First-principles data

Sc3Cu4Sn2 (P31m) by DFT-PBEsol -> density of states within about 0.4 eV of the Fermi level 0.584 states/eV per atom
Ba-Ti-Bi compound BaTiBi₃ (#194), calcium dopant on a barium site (Ca_Ba), 1/6 substitution by DFT-PBEsol -> substitution energy 1.01 eV
hafnium zirconium nitride (Hf₆Zr₂N) (#225) by DFT-r2SCAN -> volume 20.3 Å³/atom
Ag₂GeTe₃ (#8) by PET-OMat-S (machine-learned potential) -> volume 32.3 Å³/atom
Zr-Ta-Ag compound ZrTaAg (#129) by TASK -> density of states within about 0.2 eV of the Fermi level 0.791 states/eV per atom
YRh2As2 (P4/nmm) by DFT-PBEsol -> formation energy -0.91 eV/atom
strontium copper arsenide (SrCuAs) (#109), neutral copper on the arsenic site (Cu_As), 54-atom supercell by DFT-HSE06 (remark: doubtful) -> calculated widest gap near the Fermi level 0.214 eV
Y₄N₂S₂Se(010) (#12), film thickness 7.6 Å by DFT-HSE06 -> mean distance to the nearest neighbour 2.325 Å, distance between the film's outermost nuclei 6.408 Å, shortest distance between two atoms 2.092 Å
Fe3Pt2Pd2Ni3 (P4mm) by MACE-MPA-0 (machine-learned potential) -> bulk modulus 193 GPa
scandium nitride (Sc₂N) (#166) by SOGGA -> density of states within about 0.2 eV of the Fermi level 0.847 states/eV per atom
La-Ag-In-Al compound La₂Ag₃InAl₄ (#115) by DFT-r2SCAN -> lattice constant a 4.453 Å, lattice constant c 11.02 Å
yttrium tin carbide (Y₂SnC) (#194), (10-10) slab, film thickness 6.2 Å by DFT-PBEsol -> work function 3.46 eV